Relaxed structures from a DFT study of these cases:
- an O vacancy with added H near the interface of amorphous Al2O3 on SnO(001)
- an O vacancy near the interface of amorphous Al2O3 on SnO(001)

They can include metastable forms and reference structures, such as a clean host or a free molecule. Learned potentials proposed many of the starting structures, and made any amorphous part.

A periodic cell (Al50HO122Sn48, charge -1), relaxed in r2SCAN+rVV10:
221
Lattice="10.7281 0 0 0 10.7281 0 0 0 28.4067" pbc="T T T"
Sn 7.164 1.984 1.711
Sn 4.601 4.653 1.715
Sn 10.021 4.746 1.686
Sn 7.201 7.39 1.689
Sn 9.761 10.129 1.708
Sn 1.829 2.048 1.762
Sn 1.867 7.464 1.874
Sn 4.344 10.022 1.882
O 8.631 3.379 2.746
O 3.287 6.057 2.836
O 8.657 6.066 2.811
O 5.723 0.614 2.867
O 0.375 0.756 2.863
O 3.266 3.368 2.936
O 5.974 5.979 2.872
O 5.758 8.657 2.865
O 8.447 8.747 2.912
O 0.392 8.815 2.865
O 3.036 0.694 3.024
O 8.399 0.716 2.986
O 5.946 3.294 2.959
O 0.574 3.437 2.973
O 0.619 6.127 2.95
O 3.07 8.709 3.175
Sn 9.845 2.079 4.032
Sn 7.322 4.68 3.988
Sn 9.86 7.422 4.028
Sn 4.519 2.014 4.094
Sn 1.934 4.724 4.074
Sn 4.57 7.309 4.088
Sn 7.107 10.05 4.057
Sn 1.671 10.128 4.131
Sn 7.216 1.945 6.585
Sn 1.857 1.976 6.591
Sn 4.643 4.64 6.585
Sn 10.007 4.64 6.573
Sn 1.898 7.344 6.585
Sn 7.259 7.318 6.579
Sn 4.467 10.008 6.593
Sn 9.826 10.003 6.587
O 0.443 0.626 7.685
O 5.801 0.606 7.711
O 3.276 3.313 7.694
O 8.644 3.282 7.668
O 0.635 5.989 7.744
O 3.312 5.998 7.693
O 8.673 5.971 7.692
O 0.469 8.671 7.689
O 5.842 8.657 7.673
O 3.12 0.633 7.77
O 8.48 0.604 7.774
O 0.59 3.308 7.787
O 5.96 3.29 7.779
O 5.996 5.97 7.759
O 8.525 8.644 7.788
O 3.163 8.675 7.8
Sn 9.903 1.948 8.876
Sn 4.542 1.96 8.894
Sn 7.332 4.626 8.875
Sn 1.963 4.653 8.878
Sn 4.585 7.322 8.885
Sn 9.944 7.311 8.878
Sn 1.788 10.011 8.891
Sn 7.153 9.987 8.893
Sn 10.056 4.466 11.31
Sn 1.905 1.844 11.401
Sn 7.219 1.863 11.44
Sn 4.73 4.61 11.377
Sn 2.025 7.309 11.394
Sn 7.254 7.294 11.394
Sn 9.869 9.942 11.412
Sn 4.496 10.001 11.537
O 3.336 3.258 12.37
O 0.722 5.867 12.426
O 8.745 5.854 12.381
O 0.45 0.523 12.504
O 8.691 3.174 12.457
O 3.404 5.969 12.503
O 0.519 8.553 12.487
O 8.485 0.483 12.583
O 0.636 3.186 12.566
O 6.017 3.293 12.586
O 6.079 5.96 12.6
O 8.583 8.515 12.645
O 5.895 8.648 12.558
O 3.128 0.611 12.711
O 5.819 0.6 12.669
O 3.206 8.636 12.726
Sn 10.012 7.155 13.454
Sn 2.055 4.534 13.599
Sn 9.945 1.878 13.723
Sn 7.4 4.566 13.687
Sn 4.543 1.971 13.822
Sn 4.637 7.271 13.793
Sn 7.193 9.938 13.8
Sn 1.821 9.954 13.845
H 4.359 10.333 15.501
O 10.538 4.625 15.644
Al 10.519 6.616 16.01
O 1.633 6.245 16.258
O 10.64 8.285 16.481
Al 1.355 4.512 16.634
O 8.898 6.075 16.919
Al 9.475 4.41 17.049
Al 3.889 9.795 17.015
O 2.549 3.414 17.106
O 8.788 0.04 17.247
O 0.439 1.654 17.24
Al 2.643 7.447 17.166
O 8.548 2.99 17.485
O 5.732 4.043 17.616
Al 9.789 9.272 17.559
O 3.116 0.476 17.822
Al 9.576 1.52 17.803
Al 2.062 1.911 17.803
O 5.589 9.438 17.845
O 8.225 8.551 17.979
O 0.185 4.656 18.095
Al 7.246 10.17 18.105
Al 6.898 2.979 18.299
O 4.028 6.671 18.283
Al 8.151 6.857 18.339
O 6.64 1.251 18.633
O 1.611 7.064 18.687
O 6.465 6.734 18.773
Al 5.106 8.066 18.909
Al 5.696 5.132 18.971
O 3.282 9.075 19.136
O 10.641 9.418 19.152
Al 0.346 5.904 19.36
O 9.482 1.246 19.529
O 2.168 1.848 19.642
O 9.292 6.207 19.558
Al 3.051 0.113 19.665
O 7.032 4.106 19.739
Al 3.081 6.088 19.676
Al 1.5 8.521 19.842
O 7.58 10.122 19.917
O 1.768 4.955 20.189
O 4.495 5.18 20.346
Al 6.376 0.783 20.387
Al 9.44 10.048 20.37
O 4.528 0.563 20.563
Al 2.014 3.227 20.74
O 5.555 8.377 20.664
O 0.422 7.257 20.766
Al 9.897 2.009 21.001
O 2.89 7.255 21.047
O 1.856 9.927 20.969
O 6.176 2.3 21.349
Al 9.313 6.689 21.325
O 8.827 8.469 21.267
Al 7.174 3.883 21.516
Al 7.105 8.995 21.459
O 0.501 2.996 21.565
O 3.501 3.159 21.723
O 9.976 0.379 21.754
O 8.77 3.133 21.776
Al 4.553 1.768 21.878
O 7.77 5.787 21.862
Al 4.354 7.884 21.871
Al 1.389 6.389 22.041
O 6.763 10.674 22.057
Al 4.25 4.826 22.167
O 10.481 5.553 22.313
O 4.894 6.463 22.706
Al 2.002 9.448 22.653
Al 10.028 3.873 22.88
O 2.537 5.248 22.876
O 3.757 9.185 22.918
O 5.927 4.295 22.957
O 6.808 8.224 23.045
Al 6.638 6.334 23.101
O 1.395 7.824 23.189
Al 10.422 0.555 23.456
O 4.31 1.058 23.482
Al 7.316 0.584 23.559
O 1.275 10.583 23.767
O 10.404 2.264 23.895
O 7.22 2.241 24.075
O 8.882 10.655 24.075
O 9.043 4.372 24.307
Al 4.591 9.953 24.286
Al 5.788 3.327 24.614
O 3.919 3.645 24.608
Al 2.576 4.796 24.599
O 7.076 6.607 24.804
Al 6.858 8.419 24.85
O 6.342 10.371 24.772
Al 1.371 7.425 24.894
Al 3.659 1.805 25.025
O 0.998 4.265 25.182
O 5.059 8.383 25.21
Al 8.313 2.958 25.378
O 2.812 6.413 25.376
O 10.6 6.693 25.431
Al 0.405 2.504 25.538
O 2.02 1.801 25.632
O 3.527 10.584 25.569
Al 10.017 4.995 25.666
O 5.22 2.001 25.824
O 6.901 3.998 25.85
O 1.354 8.89 25.778
Al 1.61 10.701 25.752
Al 9.028 10.572 25.861
O 10.624 0.558 25.954
O 8.408 8.834 25.988
Al 6.992 5.681 26.304
Al 4.247 7.182 26.253
Al 6.247 0.711 26.365
O 7.95 1.153 26.374
O 9.771 3.288 26.417
Al 9.527 7.521 26.645
O 8.696 5.945 26.827
O 5.474 6.199 26.95
Al 3.817 9.972 27.324
O 3.359 8.218 27.396
O 5.455 10.483 27.538
Al 1.536 8.669 27.57
O 2.077 10.387 27.65
O 10.626 8.105 27.864

A periodic cell (Al50HO122Sn48, charge -1), relaxed in r2SCAN+rVV10:
221
Lattice="10.7281 0 0 0 10.7281 0 0 0 28.4067" pbc="T T T"
Sn 7.151 1.985 1.709
Sn 4.583 4.651 1.716
Sn 10.002 4.745 1.685
Sn 7.185 7.391 1.689
Sn 9.753 10.126 1.703
Sn 1.817 2.043 1.759
Sn 1.856 7.458 1.874
Sn 4.338 10.018 1.883
O 8.614 3.381 2.752
O 3.27 6.049 2.847
O 8.638 6.068 2.814
O 5.715 0.613 2.868
O 0.366 0.752 2.863
O 3.248 3.361 2.939
O 5.955 5.979 2.872
O 5.749 8.656 2.875
O 8.438 8.75 2.909
O 0.383 8.811 2.863
O 3.028 0.688 3.023
O 8.39 0.717 2.982
O 5.928 3.294 2.958
O 0.557 3.433 2.967
O 0.601 6.124 2.951
O 3.061 8.704 3.176
Sn 9.833 2.077 4.029
Sn 7.303 4.681 3.988
Sn 9.845 7.422 4.026
Sn 4.506 2.01 4.093
Sn 1.915 4.718 4.074
Sn 4.555 7.306 4.092
Sn 1.66 10.124 4.128
Sn 7.099 10.051 4.056
Sn 7.203 1.949 6.584
Sn 1.845 1.972 6.592
Sn 4.617 4.637 6.588
Sn 9.981 4.644 6.574
Sn 1.866 7.339 6.585
Sn 7.227 7.32 6.581
Sn 4.449 10.004 6.594
Sn 9.807 10.006 6.587
O 0.432 0.626 7.686
O 5.791 0.605 7.705
O 3.259 3.306 7.705
O 8.627 3.288 7.676
O 3.277 5.99 7.694
O 8.64 5.976 7.693
O 0.44 8.67 7.692
O 5.813 8.656 7.686
O 3.11 0.626 7.774
O 8.469 0.61 7.779
O 0.574 3.309 7.78
O 5.943 3.289 7.779
O 0.601 5.991 7.754
O 5.962 5.971 7.763
O 3.133 8.669 7.795
O 8.497 8.651 7.785
Sn 4.529 1.955 8.895
Sn 9.89 1.952 8.875
Sn 1.936 4.649 8.881
Sn 7.305 4.629 8.877
Sn 4.551 7.318 8.886
Sn 9.912 7.314 8.88
Sn 1.769 10.007 8.89
Sn 7.134 9.991 8.893
Sn 10.021 4.473 11.31
Sn 1.899 1.838 11.392
Sn 7.21 1.873 11.44
Sn 4.699 4.609 11.394
Sn 1.978 7.301 11.409
Sn 7.178 7.295 11.394
Sn 9.85 9.962 11.397
Sn 4.471 9.991 11.538
O 3.329 3.239 12.393
O 8.684 5.868 12.371
O 0.449 0.53 12.482
O 0.624 3.188 12.534
O 8.678 3.188 12.473
O 0.657 5.875 12.46
O 3.344 5.953 12.518
O 0.464 8.557 12.491
O 8.479 0.495 12.582
O 6.003 3.29 12.595
O 6.02 5.96 12.621
O 8.525 8.53 12.616
O 5.845 8.647 12.584
O 3.123 0.599 12.716
O 5.813 0.598 12.652
O 3.155 8.629 12.731
Sn 9.938 7.177 13.417
Sn 2.023 4.515 13.599
Sn 9.942 1.882 13.718
Sn 7.364 4.571 13.699
Sn 4.537 1.959 13.831
Sn 4.577 7.274 13.831
Sn 7.164 9.949 13.793
Sn 1.818 9.967 13.853
O 10.455 4.546 15.604
H 4.277 10.14 15.614
Al 10.385 6.517 15.926
O 1.478 6.239 16.089
Al 1.327 4.514 16.552
O 0.052 8.173 16.634
O 8.881 6.029 16.898
Al 1.941 7.764 16.914
O 2.539 3.446 17.04
Al 9.47 4.356 17.063
O 8.818 0.015 17.246
O 0.449 1.655 17.25
Al 3.776 9.732 17.198
O 8.542 2.954 17.511
O 5.737 4.041 17.605
Al 9.822 9.269 17.592
O 3.177 0.58 17.823
Al 9.588 1.502 17.82
Al 2.078 1.961 17.787
O 8.271 8.514 17.922
O 5.603 9.367 17.885
O 0.207 4.665 18.046
Al 7.25 10.153 18.1
Al 6.877 2.97 18.315
O 4.29 6.585 18.429
Al 8.258 6.829 18.352
O 6.646 1.223 18.632
O 1.664 7.046 18.626
Al 5.647 5.163 18.946
O 6.645 6.675 18.877
Al 5.341 7.934 18.914
O 3.151 9.185 19.023
O 10.667 9.418 19.16
Al 0.415 5.893 19.337
O 9.499 1.223 19.544
O 2.158 1.894 19.638
Al 3.144 6.099 19.641
O 9.372 6.17 19.556
Al 3.023 0.18 19.666
O 7.013 4.083 19.738
Al 1.571 8.524 19.844
O 7.608 10.09 19.902
O 1.804 4.971 20.178
Al 6.378 0.759 20.389
O 4.494 5.105 20.396
Al 9.471 10.05 20.383
O 4.524 0.556 20.569
O 0.473 7.26 20.741
O 5.592 8.375 20.665
Al 2.033 3.252 20.76
Al 9.912 2.008 21.009
O 2.924 7.294 20.999
O 1.876 9.942 20.988
Al 9.352 6.675 21.32
O 8.867 8.456 21.262
O 6.185 2.276 21.362
Al 7.177 3.872 21.502
Al 7.144 8.979 21.463
O 0.506 3.018 21.561
O 10.002 0.38 21.765
O 3.491 3.129 21.774
O 8.778 3.13 21.776
Al 4.56 1.754 21.889
O 7.801 5.783 21.856
Al 4.382 7.879 21.863
Al 1.421 6.395 22.023
O 6.8 10.659 22.048
Al 4.27 4.808 22.179
O 10.511 5.562 22.313
O 4.917 6.46 22.704
Al 2.032 9.453 22.66
Al 10.04 3.881 22.872
O 2.559 5.257 22.871
O 3.788 9.177 22.919
O 5.954 4.291 22.965
O 6.842 8.215 23.047
Al 6.663 6.321 23.096
O 1.427 7.823 23.181
Al 10.446 0.553 23.468
O 4.337 1.042 23.494
Al 7.337 0.579 23.555
O 1.302 10.582 23.778
O 10.426 2.266 23.894
O 7.243 2.233 24.082
O 8.902 10.651 24.076
O 9.065 4.373 24.306
Al 4.614 9.947 24.29
Al 5.813 3.323 24.617
O 3.942 3.644 24.609
Al 2.599 4.796 24.594
O 7.094 6.598 24.804
Al 6.882 8.409 24.849
O 6.365 10.365 24.772
Al 1.396 7.421 24.886
Al 3.682 1.802 25.028
O 1.022 4.264 25.183
O 5.084 8.379 25.217
Al 8.338 2.954 25.376
O 2.835 6.411 25.375
O 10.624 6.691 25.428
Al 0.43 2.506 25.535
O 2.043 1.798 25.637
O 3.548 10.576 25.575
Al 10.04 4.993 25.663
O 5.241 1.998 25.829
O 1.376 8.883 25.776
Al 1.632 10.697 25.751
O 10.644 0.554 25.949
O 6.927 3.991 25.855
Al 9.047 10.567 25.862
O 8.429 8.828 25.988
Al 7.014 5.676 26.304
Al 4.271 7.176 26.256
Al 6.268 0.705 26.367
O 7.971 1.145 26.382
O 9.796 3.286 26.416
Al 9.55 7.518 26.641
O 8.72 5.942 26.827
O 5.497 6.193 26.955
Al 3.837 9.965 27.325
O 3.379 8.211 27.401
O 5.473 10.481 27.544
Al 1.556 8.663 27.565
O 2.095 10.38 27.652
O 10.646 8.102 27.863

A periodic cell (Al50HO122Sn48, charge +2, net moment 1 μB), relaxed in r2SCAN+rVV10:
221
Lattice="10.7281 0 0 0 10.7281 0 0 0 28.4067" pbc="T T T"
Sn 1.797 2.015 1.75
Sn 7.133 1.973 1.713
Sn 4.535 4.633 1.71
Sn 9.953 4.73 1.685
Sn 7.17 7.383 1.693
Sn 9.763 10.112 1.703
Sn 1.847 7.426 1.885
Sn 4.355 9.995 1.907
O 8.566 3.374 2.78
O 8.595 6.058 2.839
O 5.724 0.598 2.895
O 0.372 0.728 2.892
O 3.202 3.333 2.949
O 5.88 3.282 2.948
O 3.228 6.015 2.883
O 5.911 5.968 2.857
O 0.562 6.101 2.946
O 5.765 8.644 2.913
O 8.451 8.744 2.907
O 0.395 8.789 2.878
O 3.036 0.659 3.018
O 8.396 0.711 2.977
O 0.51 3.411 2.951
O 3.075 8.676 3.173
Sn 9.817 2.062 4.024
Sn 7.253 4.67 3.981
Sn 9.831 7.407 4.021
Sn 4.484 1.995 4.084
Sn 1.867 4.685 4.066
Sn 4.544 7.278 4.093
Sn 7.118 10.042 4.056
Sn 1.668 10.1 4.122
Sn 1.823 1.938 6.524
Sn 7.183 1.936 6.517
Sn 4.562 4.605 6.517
Sn 9.926 4.628 6.506
Sn 1.841 7.303 6.516
Sn 7.207 7.306 6.512
Sn 4.463 9.976 6.526
Sn 9.822 9.991 6.519
O 8.577 3.282 7.636
O 3.226 5.948 7.649
O 8.589 5.966 7.646
O 0.448 8.646 7.64
O 0.44 0.599 7.657
O 3.118 0.586 7.697
O 5.801 0.584 7.655
O 8.479 0.604 7.699
O 0.522 3.283 7.692
O 3.211 3.265 7.658
O 5.894 3.268 7.706
O 5.911 5.949 7.677
O 0.549 5.963 7.687
O 3.141 8.629 7.712
O 5.82 8.633 7.652
O 8.502 8.645 7.704
Sn 4.508 1.923 8.819
Sn 9.869 1.938 8.804
Sn 1.883 4.612 8.806
Sn 7.252 4.615 8.803
Sn 4.528 7.284 8.807
Sn 9.889 7.299 8.806
Sn 1.781 9.972 8.814
Sn 7.146 9.978 8.817
Sn 9.974 4.465 11.243
Sn 1.933 7.224 11.247
Sn 1.863 1.815 11.286
Sn 7.2 1.874 11.328
Sn 4.649 4.545 11.266
Sn 7.18 7.265 11.269
Sn 4.474 9.948 11.342
Sn 9.825 9.957 11.281
O 3.286 3.177 12.326
O 8.644 5.881 12.328
O 0.442 0.491 12.422
O 8.631 3.197 12.423
O 0.609 5.857 12.395
O 3.294 5.88 12.379
O 0.455 8.534 12.361
O 5.84 8.613 12.441
O 3.114 0.516 12.545
O 8.474 0.503 12.482
O 5.806 0.56 12.479
O 0.585 3.165 12.453
O 5.951 3.252 12.508
O 5.97 5.925 12.464
O 8.524 8.544 12.513
O 3.149 8.559 12.495
Sn 9.924 7.184 13.336
Sn 1.985 4.487 13.514
Sn 9.912 1.869 13.642
Sn 7.305 4.562 13.612
Sn 4.552 7.217 13.618
Sn 1.778 9.894 13.625
Sn 7.147 9.934 13.638
Sn 4.521 1.908 13.673
O 10.489 4.605 15.597
Al 10.385 6.551 15.871
O 1.496 6.331 16.071
Al 1.37 4.585 16.529
O 0.044 8.245 16.645
O 8.916 6.065 16.898
Al 1.842 7.856 16.911
O 2.588 3.537 17.026
Al 9.525 4.389 17.064
O 3.391 0.698 17.157
O 8.848 0.06 17.31
O 0.558 1.633 17.26
Al 3.73 9.795 17.467
Al 2.252 1.935 17.603
O 8.641 2.965 17.55
H 3.902 7.368 17.59
Al 9.803 9.302 17.646
O 5.849 4.037 17.733
Al 9.712 1.522 17.861
O 0.259 4.738 18.034
O 8.237 8.539 17.974
O 5.597 9.442 17.965
Al 7.285 10.264 18.169
Al 7.008 2.936 18.374
Al 8.334 6.841 18.365
O 4.287 6.969 18.42
O 1.706 7.15 18.644
O 6.673 1.233 18.721
O 6.709 6.611 18.9
Al 5.653 8.007 19.009
O 2.886 9.555 19.035
Al 5.894 5.035 19.137
O 10.65 9.423 19.219
Al 0.475 5.924 19.353
O 2.329 1.864 19.528
O 9.566 1.241 19.585
O 9.43 6.211 19.585
Al 3.181 6.23 19.659
O 7.179 4.02 19.854
Al 1.511 8.61 19.922
O 7.644 10.112 19.966
Al 2.927 0.254 20.079
O 1.915 5.017 20.11
O 4.583 5.29 20.332
Al 6.417 0.772 20.498
Al 9.493 10.092 20.456
Al 2.13 3.281 20.645
O 4.543 0.574 20.718
O 5.685 8.425 20.727
O 0.534 7.268 20.787
O 2.996 7.432 20.984
Al 9.995 2.027 21.054
O 1.838 9.975 21.169
O 8.924 8.473 21.323
O 6.255 2.295 21.441
Al 9.394 6.68 21.371
O 0.633 3.019 21.479
Al 7.282 3.857 21.647
Al 7.229 9.016 21.581
O 3.597 3.217 21.671
O 10.049 0.405 21.825
O 8.886 3.135 21.86
O 7.85 5.801 21.91
Al 4.441 7.947 21.921
Al 4.63 1.838 21.996
Al 1.446 6.427 22.107
O 6.865 10.689 22.127
Al 4.328 4.877 22.177
O 10.569 5.563 22.343
O 4.978 6.504 22.703
Al 2.066 9.456 22.826
O 2.632 5.303 22.872
Al 10.126 3.894 22.96
O 5.987 4.328 22.997
O 3.835 9.222 22.989
O 6.888 8.239 23.125
Al 6.713 6.348 23.163
O 1.468 7.825 23.264
Al 10.493 0.587 23.539
Al 7.373 0.624 23.645
O 4.357 1.105 23.566
O 10.555 2.309 23.899
O 1.34 10.617 23.882
O 7.268 2.29 24.13
O 8.942 10.706 24.141
O 9.095 4.39 24.351
Al 4.652 9.978 24.387
O 3.975 3.672 24.635
Al 2.644 4.832 24.617
Al 5.835 3.361 24.694
O 6.395 10.407 24.841
O 7.116 6.62 24.871
Al 6.916 8.437 24.935
Al 1.427 7.438 24.985
Al 3.711 1.837 25.118
O 1.05 4.314 25.168
O 5.117 8.406 25.28
O 2.879 6.434 25.419
Al 8.354 2.988 25.463
O 10.643 6.725 25.488
Al 0.48 2.552 25.58
O 2.082 1.847 25.738
Al 10.06 5.032 25.711
O 3.581 10.618 25.652
O 1.41 8.916 25.841
Al 1.661 0.013 25.852
O 5.273 2.044 25.904
O 6.952 4.03 25.92
Al 9.082 10.61 25.932
O 10.673 0.609 26.002
O 8.455 8.868 26.048
Al 4.302 7.204 26.327
Al 6.297 0.751 26.449
O 8.001 1.202 26.428
Al 7.04 5.71 26.382
O 9.842 3.325 26.455
Al 9.572 7.552 26.707
O 8.748 5.973 26.884
O 5.526 6.226 27.032
Al 3.869 9.994 27.411
O 3.404 8.24 27.458
Al 1.584 8.688 27.634
O 5.511 10.506 27.608
O 2.119 10.408 27.724
O 10.666 8.142 27.923

A periodic cell (Al50HO122Sn48, charge +2, net moment 1 μB), relaxed in r2SCAN+rVV10:
221
Lattice="10.7281 0 0 0 10.7281 0 0 0 28.4067" pbc="T T T"
Sn 1.805 2.013 1.742
Sn 7.139 1.969 1.705
Sn 4.545 4.627 1.701
Sn 9.965 4.733 1.678
Sn 7.179 7.383 1.685
Sn 9.77 10.113 1.695
Sn 1.856 7.425 1.881
Sn 4.362 9.988 1.901
O 8.576 3.375 2.767
O 5.923 5.962 2.848
O 8.606 6.06 2.832
O 5.73 0.592 2.89
O 0.379 0.73 2.888
O 3.211 3.329 2.944
O 5.89 3.276 2.944
O 0.519 3.413 2.945
O 3.24 6.01 2.874
O 0.572 6.104 2.946
O 5.773 8.638 2.911
O 8.46 8.746 2.902
O 0.403 8.792 2.872
O 3.042 0.656 3.012
O 8.401 0.713 2.975
O 3.081 8.67 3.176
Sn 9.824 2.065 4.015
Sn 7.264 4.668 3.971
Sn 9.84 7.409 4.014
Sn 4.491 1.99 4.076
Sn 1.878 4.683 4.058
Sn 4.553 7.272 4.087
Sn 7.126 10.04 4.051
Sn 1.675 10.1 4.116
Sn 1.829 1.942 6.512
Sn 7.189 1.931 6.505
Sn 4.574 4.599 6.507
Sn 9.938 4.634 6.495
Sn 1.852 7.307 6.507
Sn 7.218 7.301 6.503
Sn 4.468 9.967 6.515
Sn 9.827 9.995 6.509
O 0.443 0.608 7.646
O 5.805 0.574 7.642
O 8.586 3.283 7.619
O 3.24 5.946 7.636
O 8.603 5.967 7.642
O 5.828 8.623 7.642
O 0.456 8.655 7.631
O 3.121 0.584 7.68
O 8.482 0.605 7.694
O 0.531 3.292 7.685
O 3.22 3.263 7.651
O 5.903 3.257 7.701
O 5.926 5.939 7.668
O 0.562 5.971 7.68
O 3.148 8.627 7.713
O 8.51 8.646 7.696
Sn 4.515 1.916 8.806
Sn 9.876 1.943 8.792
Sn 1.895 4.616 8.796
Sn 7.264 4.609 8.793
Sn 4.54 7.277 8.797
Sn 9.901 7.303 8.799
Sn 1.787 9.977 8.802
Sn 7.151 9.973 8.806
Sn 9.987 4.486 11.243
Sn 1.942 7.234 11.243
Sn 1.861 1.834 11.253
Sn 7.215 1.868 11.311
Sn 4.67 4.545 11.262
Sn 7.201 7.25 11.279
Sn 4.479 9.919 11.312
Sn 9.823 9.955 11.273
O 3.303 3.174 12.322
O 0.438 0.52 12.384
O 5.802 0.539 12.442
O 0.601 3.189 12.447
O 8.642 3.199 12.406
O 0.632 5.88 12.4
O 3.314 5.882 12.36
O 8.669 5.883 12.354
O 0.459 8.556 12.361
O 5.846 8.592 12.431
O 3.119 0.522 12.484
O 8.472 0.503 12.482
O 5.957 3.219 12.52
O 5.994 5.897 12.469
O 8.53 8.543 12.525
O 3.153 8.562 12.5
Sn 9.946 7.196 13.358
Sn 2.001 4.5 13.509
Sn 4.526 1.881 13.605
Sn 9.924 1.877 13.623
Sn 7.322 4.547 13.619
Sn 4.559 7.213 13.623
Sn 1.782 9.919 13.603
Sn 7.145 9.926 13.628
O 10.526 4.623 15.609
Al 10.439 6.592 15.907
O 1.555 6.333 16.106
Al 1.397 4.597 16.532
H 4.153 1.278 16.716
O 0.094 8.261 16.653
O 8.955 6.085 16.909
O 2.541 3.431 16.968
Al 1.952 7.836 16.969
Al 9.548 4.411 17.072
O 3.492 0.752 17.193
O 8.817 0.053 17.301
O 0.538 1.458 17.314
O 8.646 2.984 17.541
Al 3.745 9.657 17.479
Al 9.819 9.31 17.637
Al 2.137 1.941 17.714
O 5.78 3.973 17.737
Al 9.661 1.506 17.87
O 0.292 4.723 18.049
O 8.252 8.543 17.973
O 5.577 9.441 17.967
Al 7.275 10.226 18.175
Al 7.003 2.947 18.388
Al 8.323 6.846 18.372
O 4.188 7.007 18.442
O 6.652 1.231 18.699
O 1.634 7.21 18.674
O 6.689 6.599 18.845
Al 5.543 7.934 18.963
O 2.794 9.683 18.992
Al 5.822 5.052 19.096
O 10.616 9.459 19.237
Al 0.473 5.945 19.364
O 9.505 1.278 19.594
O 2.321 1.884 19.552
O 9.425 6.208 19.589
Al 3.214 6.272 19.666
O 7.157 4.056 19.827
Al 1.454 8.638 19.917
O 7.624 10.122 19.968
O 1.918 5.049 20.119
Al 2.902 0.268 20.152
O 4.574 5.253 20.372
Al 6.41 0.779 20.488
Al 9.455 10.095 20.472
O 4.53 0.588 20.729
Al 2.124 3.326 20.684
O 5.664 8.411 20.702
O 0.5 7.296 20.817
O 2.964 7.434 21.029
Al 9.966 2.047 21.058
O 1.824 9.973 21.192
O 8.894 8.482 21.326
O 6.254 2.309 21.419
Al 9.394 6.694 21.375
O 0.614 3.029 21.473
Al 7.268 3.891 21.62
Al 7.19 9.012 21.564
O 3.578 3.205 21.705
O 10.036 0.422 21.821
O 8.867 3.162 21.863
O 7.842 5.813 21.913
Al 4.438 7.945 21.921
Al 4.642 1.85 22.009
Al 1.454 6.445 22.103
O 6.847 10.694 22.124
Al 4.323 4.879 22.19
O 10.569 5.571 22.35
O 4.966 6.507 22.724
Al 2.062 9.443 22.847
O 2.621 5.299 22.881
Al 10.109 3.913 22.966
O 5.982 4.326 23
O 3.833 9.227 22.992
O 6.864 8.249 23.122
Al 6.704 6.357 23.166
O 1.458 7.824 23.287
Al 10.489 0.597 23.534
Al 7.369 0.625 23.641
O 4.368 1.11 23.575
O 10.549 2.32 23.898
O 1.333 10.621 23.885
O 7.264 2.287 24.137
O 8.941 10.713 24.14
O 9.09 4.399 24.365
Al 4.652 9.983 24.387
O 3.973 3.676 24.644
Al 2.638 4.834 24.624
Al 5.833 3.364 24.695
O 6.396 10.409 24.845
O 7.118 6.629 24.872
Al 6.912 8.444 24.935
Al 1.422 7.435 25.001
Al 3.71 1.843 25.123
O 1.047 4.318 25.187
O 5.114 8.413 25.289
O 2.876 6.434 25.431
Al 8.349 2.992 25.468
O 10.64 6.726 25.51
Al 0.475 2.556 25.583
O 2.078 1.85 25.737
Al 10.058 5.033 25.726
O 3.576 10.621 25.651
O 1.402 8.921 25.848
Al 1.655 0.018 25.851
O 5.271 2.048 25.912
O 6.947 4.036 25.924
Al 9.079 10.615 25.931
O 10.669 0.616 26.006
O 8.455 8.874 26.051
Al 4.299 7.207 26.331
O 7.999 1.204 26.435
Al 7.037 5.717 26.383
Al 6.296 0.754 26.45
O 9.836 3.326 26.463
Al 9.566 7.558 26.719
O 8.74 5.979 26.898
O 5.526 6.233 27.038
Al 3.866 9.996 27.403
O 3.4 8.244 27.461
Al 1.58 8.696 27.639
O 5.506 10.512 27.612
O 2.119 10.414 27.729
O 10.662 8.151 27.936
